DFT results

Within r²SCAN, an O atom (bonded to 2 Ga and 1 Zn at 1.81 to 1.91 Å) in In-Ga-Zn oxide (amorphous, 1:1:2 metal atomic ratio) (defect-free, melt-quenched sample 4) (remark: such values missed their lab check; a learned potential made the glass) is found to have an oxygen-17 quadrupolar coupling C_Q of 5.90 MHz and an asymmetry parameter of the nuclear quadrupole interaction of 0.18.

Within r²SCAN, an O atom (neighbours Ga at 1.98 Å (which has 5 O), In at 2.18 Å (6 O), In at 2.24 Å (6 O), In at 2.45 Å (4 O); 3.63 Å from the defect) at an O vacancy holding one H (charge -1; as H on metal; the missing O was bonded to 3 In; nearest metals In at 1.7 Å, In at 1.9 Å, In at 2.4 Å, Ga at 3.4 Å and In at 3.4 Å) in amorphous indium-gallium oxide (1:1 In:Ga) (remark: such values missed their lab check; a learned potential made the glass; metals trap two of the electrons, and in HSE06 such forms are almost never as stable as charge +1) is found to have an oxygen-17 quadrupolar coupling C_Q of 2.26 MHz and an asymmetry parameter of the nuclear quadrupole interaction of 0.16.